Calculated properties

Zr₃Si₃N₈ in R3, rhombohedral, -1.2% biaxial strain in the (0001) plane by r2SCAN => lattice constant a 9.131 Å, lattice constant c 6.761 Å, density 4.796 g/cm³, mean distance to the nearest neighbour 1.799 Å, shortest distance from N to its first shell of neighbours 1.696 Å, longest distance from N to its first shell of neighbours 1.974 Å